According to r2SCAN ΔSCF on r2SCAN+rVV10 geometries, an O atom (bonded to C, and to Hf of the surface) of intact adsorbed W(CO)6 on fluorinated monoclinic HfO2(-111) surface (18.3 F/nm²) (areal coverage of 0.76 per square nanometer) (remark: its lab check passed, but had no case like this; the surface is metastable, as it has a lower form; a bond of the surface opens) has a BE(O 1s) relative to E_vac of the surface prior to adsorption (single-line experimental calibration) of 539.70 eV, an O 1s binding energy shift relative to the substrate peak of 1.86 eV, an initial-state contribution to the O 1s core-level shift relative to the substrate peak of 1.49 eV and a final-state (screening) contribution to the O 1s binding energy shift from the substrate line of 0.37 eV.

At the HSE06 ΔSCF on r2SCAN+rVV10 geometries level, an O atom (in OH; bonded to H, and to 3 Zn of the surface) of reacted HCOOH (split into OH (on Zn) and CHO (on O and Zn)) on hydroxylated wurtzite ZnO(0001), with 5.6 bridging OH per nm² (coverage 0.92 per nm²) (remark: the slab has an unscreened polarization field; the slab's own field lowers the top's lines by roughly 0.2 eV against the substrate's; other products may be lower) shows a BE(O 1s) relative to E_vac of the surface prior to adsorption (single-line experimental calibration) of 534.39 eV and an O 1s binding energy shift relative to the substrate peak of 1.28 eV.

According to PBEsol ΔSCF on r2SCAN+rVV10 geometries, a surface O atom (bonded to 2 Al, and to Si of the adsorbate; 2.0 Å below the adsorbate-free surface's top heavy atom) beside the adsorbed product of the step O-H* + SiH(NMe2)3 → O-SiH(NMe2)2* + HNMe2 on chlorinated α-phase Al2O3(0001) bearing 5.1 terminal chlorine (Cl) and 5.1 bridging OH groups per nm² (areal coverage of 0.73 per square nanometer) (remark: its lab check passed, but had no case like this; the product may have lower forms) has a BE(O 1s) relative to E_vac of the surface prior to adsorption (single-line experimental calibration) of 539.04 eV and an O 1s binding energy shift relative to the substrate peak of 0.99 eV.

At the PBEsol ΔSCF on r2SCAN+rVV10 geometries level, a surface O atom (bonded to 4 La; 0.9 Å below the adsorbate-free surface's top heavy atom) beside reacted HBr (split into Br (on La) and H (on O)) on clean hexagonal La2O3(0001) (areal coverage of 0.83 per square nanometer) (remark: its lab check passed, but had no case like this; other products may be lower; a little less sure, as it converged slowly) shows a BE(O 1s) relative to E_vac of the surface prior to adsorption (single-line experimental calibration) of 533.27 eV.

At the HSE06 ΔSCF on r2SCAN+rVV10 geometries level, a surface O atom (bonded to 2 Ta, and to Hf of the adsorbate; 2.9 Å below the adsorbate-free surface's top heavy atom) beside intact adsorbed HfCl4 on amorphous Ta2O5 with 4.7 OH groups/nm² (areal coverage of 0.79 per square nanometer) (remark: its lab check passed, but had no case like this; one small patch, and a learned potential made the glass; the surface is metastable, as it has a lower form) shows a BE(O 1s) relative to E_vac of the surface prior to adsorption (single-line experimental calibration) of 535.74 eV and an O 1s binding energy shift relative to the substrate peak of 0.42 eV.

According to PBEsol ΔSCF on r2SCAN+rVV10 geometries, a surface O atom (bonded to H and Si, and to Mn of the adsorbate; level with the adsorbate-free surface's top heavy atom) beside the adsorbed product of the step O-Mn(EtCp)* + H2S → O-Mn(SH)* + EtCpH (earlier: Mn(EtCp)2 binds at O-H and loses EtCp as EtCpH) on hydroxylated α-cristobalite SiO2(101) (single silanols, 4.9 OH/nm²) (areal coverage of 0.61 per square nanometer) (remark: its lab check passed, but had no case like this; the product may have lower forms) has a BE(O 1s) relative to E_vac of the surface prior to adsorption (single-line experimental calibration) of 538.98 eV and an O 1s binding energy shift relative to the substrate peak of 1.04 eV.

At the HSE06 ΔSCF on r2SCAN+rVV10 geometries level, a surface O atom (bonded to 2 Zr, and to Ta of the adsorbate; 0.1 Å above the adsorbate-free surface's top heavy atom) beside intact adsorbed Ta(NMe2)5 on pristine monoclinic ZrO2(-111) (areal coverage of 0.75 per square nanometer) (remark: its lab check passed, but had no case like this; partly dissociated, with a bond stretched by over 18%) shows a BE(O 1s) relative to E_vac of the surface prior to adsorption (single-line experimental calibration) of 534.98 eV and an O 1s binding energy shift relative to the substrate peak of -0.19 eV.

At the r2SCAN ΔSCF on r2SCAN+rVV10 geometries level, a surface O atom (bonded to 4 Ga; 1.6 Å below the adsorbate-free surface's top heavy atom) beside reacted AsH3 (split into AsH2 (on Ga) and H (on O)) on bare β-Ga2O3(010) (coverage 0.73 per nm²) (remark: its lab check passed, but had no case like this; the surface is metastable, as it has a lower form; other products may be lower) shows a BE(O 1s) relative to E_vac of the surface prior to adsorption (single-line experimental calibration) of 536.82 eV, an O 1s binding energy shift relative to the substrate peak of 0.48 eV, an initial-state contribution to the O 1s core-level shift relative to the substrate peak of 0.75 eV and a final-state (screening) contribution to the O 1s binding energy shift from the substrate line of -0.27 eV.

According to r2SCAN ΔSCF on r2SCAN+rVV10 geometries, a surface O atom (bonded to 4 Mg, and to W of the adsorbate; 0.5 Å above the adsorbate-free surface's top heavy atom) beside intact adsorbed W(NtBu)2(NMe2)2 on pristine MgO (100) facet (areal coverage of 0.57 per square nanometer) (remark: its lab check passed, but had no case like this) has a BE(O 1s) relative to E_vac of the surface prior to adsorption (single-line experimental calibration) of 534.29 eV, an O 1s binding energy shift relative to the substrate peak of 0.42 eV, an initial-state contribution to the O 1s core-level shift relative to the substrate peak of 1.13 eV and a final-state (screening) contribution to the O 1s binding energy shift from the substrate line of -0.71 eV.

At the HSE06 ΔSCF on r2SCAN+rVV10 geometries level, an O atom (in C2H5O; bonded to C, and to Si of the surface) of reacted Si(OEt)4 (split into C6H15FO3Si (with F from the slab, with no bond to the surface) and C2H5O (on Si)) on Si(100)-(2×1), with one F on each dimer atom (coverage 0.85 per nm²) (remark: its lab check passed, but had no case like this; other products may be lower) shows a BE(O 1s) relative to E_vac of the surface prior to adsorption (single-line experimental calibration) of 537.30 eV.